DFT results

* BiRbS2 in R-3m: r2SCAN heat of formation -0.91 eV/atom
* RbAgZnBr4 in I-4: r2SCAN heat of formation -1.13 eV/atom
* GaNiFe in P63/mmc: PBE crystallographic density D_x 8.28 g/cm^3, energy above the lowest-energy combination of other phases 79 meV atom⁻¹, cohesive energy of the solid 4.29 eV/atom, density of states at the Fermi level 1.03 per eV per atom
* Co4NaKAs4 in P4/mmm: r2SCAN shear elastic modulus 29.4 GPa, elastic modulus 74.8 GPa
* RhLaSb in Pnma: r2SCAN crystallographic density D_x 8.56 g/cm^3, energy above the lowest-energy combination of other phases -13 meV atom⁻¹, cohesive energy of the solid 5.07 eV/atom, density of states at the Fermi level 0.751 per eV per atom
* LiV3O12Te2 in P-1: r2SCAN computed minimum direct band gap 2.14 eV
* TaTi2GaO8 in Pmmm: HSE06 computed VBM–CBM gap 2.89 eV
* BaZnF4 in Cmcm: r2SCAN+rVV10 shear elastic modulus 27.8 GPa, elastic modulus 73.9 GPa